GGA-PBE predicts that YSc3InN5(110) surface (I4mm) (t_film = 6.9 Å) has an E_vac − E_CBM of 2.6 eV.
WC predicts that ordered PbS0.5Se0.5(100) surface (Pmmn) (t_film = 8.6 Å) has an E_vac − E_CBM of 3.5 eV.
PBE0@PBE predicts that a sheet of InGa2Se2S (Cm) (1 layer) (remark: doubtful) has an E_vac − E_CBM of 3.3 eV.
GGA-PBEsol predicts that In3GaAlAs5(11-20) surface (R3m) (t_film = 8.4 Å) has an E_vac − E_CBM of 4.0 eV.
HSE06@PBE gives a sheet of LiOH (P4/nmm) (2 layers) an E_vac − E_CBM of 0.9 eV.
GGA-PBE gives a nanosheet of Bi2Sb2SeSTe4 (remark: doubtful) an E_vac − E_CBM of 5.0 eV.
HSEsol gives a nanosheet of In6TeS5 (remark: doubtful) an E_vac − E_CBM of 4.1 eV.
GGA-PBE predicts that BiGaO3(001) surface (C2/m) (t_film = 6.9 Å) has an E_vac − E_CBM of 3.1 eV.
RPBE gives a nanosheet of Sb2S3 an E_vac − E_CBM of 4.1 eV.
GGA-PBEsol predicts that GaAlPAs(11-20) surface (P3m1) (t_film = 5.9 Å) has an E_vac − E_CBM of 4.6 eV.
GGA-PBE predicts that the (11-20) surface of Ti2Pt2GeSi (R3m) (8.3 Å film) has an E_vac − E_CBM of 4.0 eV.
r2SCAN+rVV10 predicts that a nanosheet of Ge2Sb2S5 (P-3m1) (1 monolayer) has an E_vac − E_CBM of 4.8 eV.